First-principles data

When ruthenium interstitial migration in bromellite (beryllium oxide) (path: the lowest for long-range travel within one plane, charge +1) is calculated with r2SCAN (remark: a rival form or path lies close; the supercell may bias an open shell's anisotropy; not checked against measurements), the lowest principal value of the elastic dipole difference, saddle point minus orientation-averaged ground state (positive = expansive) is -13.2 eV, the intermediate principal value of the saddle-point elastic dipole tensor relative to the orientation-averaged ground state (positive = expansive) is 0.2 eV and the ΔP_max, largest principal elastic dipole of the transition state after subtracting the orientation-averaged ground-state dipole (positive for dilatation of the crystal) is 9.7 eV.

When iron interstitial migration in theta-aluminum oxide (path: the lowest for long-range travel along one line, charge +1) is calculated with r2SCAN (remark: the supercell may bias an open shell's anisotropy; not checked against measurements), the lowest principal value of the elastic dipole difference, saddle point minus orientation-averaged ground state (positive = expansive) is -4.7 eV, the intermediate principal value of the saddle-point elastic dipole tensor relative to the orientation-averaged ground state (positive = expansive) is 1.0 eV and the ΔP_max, largest principal elastic dipole of the transition state after subtracting the orientation-averaged ground-state dipole (positive for dilatation of the crystal) is 4.4 eV.